First-principles data

crystal; system; method; remark; result
native oxide of molybdenum, modeled as amorphous MoO3 with 4.1 OH per nm²; (ethylcyclopentadienyl)(pyrrolyl)ruthenium adsorbed, slab cell with a surface area of 1.46 nm²; rev-vdW-DF2//r2SCAN+rVV10; "not checked against measurements; one patch of a glass that a learned potential made"; molecular adsorption energy (negative if bound) -1.31 eV
low-density a-InGaZnO4 model with ρ = 5.24 g·cm⁻³; "O atom (bonded to 2 Ga and 1 Zn; 3.39 Å from the defect) at interstitial H (charge -1; as a hydroxyl; nearest metals Ga at 2.6 Å, In at 2.7 Å, In at 2.7 Å, In at 2.9 Å and Zn at 3.0 Å)"; r2SCAN; "not checked against measurements; a learned potential made the glass; metals trap two of the electrons, and in HSE06 such forms are almost never as stable as charge +1; includes a lasting rearrangement of the glass; without the cell's charged background, about 0.2 eV higher per unit of positive charge; with the core hole its sign may differ"; "ΔEB(O 1s, initial state) with respect to the pristine-film O average 0.45 eV; initial-state O 1s core-level binding energy shift relative to the same atom in the defect-free structure 0.06 eV"